Calculations on the monoclinic YTaO₄ (010) surface (P2₁/c) (9.9 Å film) with RPBE (remark: doubtful: it includes the strain energy of another functional's geometry) yield a surface energy of 0.64 J/m2.
Calculations on the rhombohedral MgZnTe₂ (112̄0) surface (R3m) (4.4 Å film) with MACE-MPA-0+D3(BJ) (machine-learned potential) yield a surface energy of 0.39 J/m2.
Calculations on the trigonal BAlN₂ (112̄0) surface (P3m1) (7.1 Å film) with PBE+D3(BJ) (remark: doubtful: it includes the strain energy of another functional's geometry) yield a surface energy of 1.49 J/m2.
Calculations on the monoclinic LiBO₂ (010) surface (P2₁/c) (8.7 Å film) with PBEsol yield a surface energy of 0.61 J/m2.
Calculations on the orthorhombic PdNiB (100) surface (Pmn2₁) (7.7 Å film) with SevenNet-0 (machine-learned potential) yield a surface energy of 1.83 J/m2.
With PET-OMat-S (machine-learned potential), we obtain for the CsCl-type LiPb (110) surface (7.6 Å film) a surface energy of 0.44 J/m2.
Calculations on the monoclinic Cd₂Hg₃Se₂Te₃ (010) surface (Cm) (4.6 Å film) with PBE+D4 (remark: doubtful: it includes the strain energy of another functional's geometry) yield a surface energy of 0.28 J/m2.
With PBE, we obtain for the (010) surface of GeSi4C (Imm2) (5.4 Å film) (remark: doubtful: it includes the strain energy of another functional's geometry) a surface energy of 1.34 J/m2.
With LDA, we obtain for the monoclinic SnSi₂O₆ (001) surface (C2/c) (7.7 Å film) (remark: doubtful: it includes the strain energy of another functional's geometry) a surface energy of 2.20 J/m2.
With r²SCAN, we obtain for the (100) surface of Si2CGe (Pmn21) (6.8 Å film) (remark: doubtful: it includes the strain energy of another functional's geometry) a surface energy of 1.25 J/m2.
When SiO2 (phase not stated) is measured, the mean surface energy is 0.3 J/m². Calculations on a (100) slab of stishovite (SiO₂) (P4₂/mnm) (12.6 Å film) with non-SCC DFTB (tight binding) yield a surface energy of 0.88 J/m2.
With PBE, we obtain for the rhombohedral NiCoSi₄ (112̄0) surface (R3̄m) (3.8 Å film) a surface energy of 1.46 J/m2.
With r²SCAN, we obtain for the tetragonal TiCoNiAl (110) surface (P4mm) (6.2 Å film) (remark: doubtful: it includes the strain energy of another functional's geometry) a surface energy of 1.74 J/m2.
Calculations on the FeB-type MnB (001) surface (6.2 Å film) with PBE yield a surface energy of 3.26 J/m2.
Calculations on the monoclinic Hf₄ZrC₅ (100) surface (C2/m) (18.9 Å film) with PET-MAD-S 1.6 (machine-learned potential) yield a surface energy of 4.04 J/m2.
With PBE, we obtain for the B1 CsI (110) surface (16.7 Å film) a surface energy of 0.14 J/m2.